{"formula": "AgInSeTe", "sg": "Cc", "xc": "PET-MAD-S 1.6 (machine-learned potential)", "lowest zone-centre optic mode frequency (negative when imaginary) [cm-1]": 26.38}
{"formula": "tetragonal Mn2LaSr2O7", "sg": "I4mm, #107", "case": "neutral La vacancy (V_La), cell size N_atoms = 48", "xc": "optPBE-vdW", "remark": "doubtful: the average over energy may be far from the value at the Fermi level itself, and can even change the other way", "N(E) within ~0.4 eV of EF [states/eV per atom]": 0.105}
{"formula": "tetragonal vanadium disilicide", "sg": "I4/mmm, #139", "case": "Sn atom occupying a Si lattice site (Sn_Si), site fraction 1/18", "xc": "GGA-PBEsol", "substitution energy E_sub [eV]": 2.00}
{"formula": "tetragonal Ni2MnW", "sg": "I4/mmm, #139", "case": "(100) surface, thickness t = 7.1 Å", "xc": "GGA-PBEsol", "surface energy per unit area [J m⁻²]": 2.88}
{"formula": "tetragonal Ni2YSiP", "sg": "I4mm, #107", "xc": "HSE", "N(E) within ~0.2 eV of EF [states/eV per atom]": 0.279}
{"formula": "monoclinic tin(II) iodide", "sg": "C2/m, #12", "case": "Te atom occupying an I lattice site (Te_I) (site 2 of 3), site fraction 1/18", "xc": "optPBE-vdW", "remark": "doubtful: the moment doesn't fit the electron count, so bands are partly filled on this k-mesh", "net spin magnetic moment per cell [μ_B]": 0.748, "highest spin moment of any atom [μ_B]": 0.195}
{"formula": "cubic BiAuTe", "sg": "P2_13, #198", "xc": "GGA-PBEsol", "remark": "without LO-TO splitting", "highest-frequency Γ mode without LO–TO splitting [cm-1]": 130}
{"formula": "HfIrCu4", "sg": "F-43m", "case": "Sc substituting for Hf, 1 in 4", "xc": "HSE", "N(E) within ~0.4 eV of EF [states/eV per atom]": 0.525}
{"formula": "trigonal Al4CuAg2Ir", "sg": "P3m1, #156", "case": "Ni atom occupying an Ir lattice site (Ni_Ir), site fraction 1/4", "xc": "r²SCAN+rVV10", "N(E) within ~0.4 eV of EF [states/eV per atom]": 0.220}
{"formula": "monoclinic PtSeTe", "sg": "P2_1/m, #11", "case": "(010) surface, thickness t = 3.9 Å", "xc": "GGA-PBEsol", "remark": "doubtful", "N(E) within ~0.2 eV of EF [states/eV per atom]": 0.495}
{"formula": "Ti2TaNbN4", "sg": "I4/mmm", "case": "(100) surface, 8.6 Å film", "xc": "HSEsol", "work function φ [eV]": 2.89}
{"formula": "ZrPd2Cu", "sg": "Pmmn", "xc": "GGA-PBEsol", "E_form [eV per atom]": -0.62}
{"formula": "GdPtSi", "sg": "I41md", "xc": "HISS", "theoretical band gap Eg [eV]": 0.00}
{"formula": "WMo2S4Te2", "sg": "Cm", "case": "sheet, 1 layer", "xc": "rVV10", "ionization energy [eV]": 5.38}
{"formula": "In3Ga2P3Sb2", "sg": "F222", "xc": "PET-OMat-S (machine-learned potential)", "mean atomic volume [Å³/atom]": 27.8}
{"formula": "orthorhombic PbSn3Ti12", "sg": "Imm2, #44", "xc": "PET-MAD-S 1.6 (machine-learned potential)", "E_form [eV per atom]": -0.28}